## In3K (space group I-4m2, no. 119), temperature: melting, phases: both
ab initio molecular dynamics (r²SCAN, at a learned potential's melting point) results
volume of the solid at the calculated melting point from ab initio molecular dynamics: 35.40 Å³ per atom